Simulation summary

compound; system; method; remark; result
low-density amorphous structure of InGaZnO4 at 5.24 grams per cubic centimetre; "Zn atom (neighbours O at 1.87, 1.89, 2.09 and 2.12 Å; nearest metal In at 2.93 Å; 2.89 Å from the defect) at interstitial H (charge +1; as a hydroxyl; nearest metals In at 2.8 Å, Zn at 2.9 Å, In at 3.0 Å, Zn at 3.0 Å and In at 3.1 Å)"; HSE06 on r2SCAN geometries; "such values missed their lab check; a learned potential made the glass; includes a lasting rearrangement of the glass; the sign means little, as η is near 1"; "C_Q(⁶⁷Zn) -33.0 MHz; EFG tensor asymmetry 0.85"
amorphous In-Zn-O with In:Zn = 1:3; "Zn atom (bonded to 4 O; 3.47 Å from the defect) at an O vacancy (charge 0; the missing O was bonded to 1 In and 3 Zn; nearest metals In at 1.7 Å, Zn at 1.8 Å, Zn at 1.9 Å, Zn at 2.3 Å and Zn at 3.4 Å)"; LAK on r2SCAN geometries; "such values missed their lab check; a learned potential made the glass; the sign means little, as η is near 1"; C_Q(⁶⁷Zn) -10.5 MHz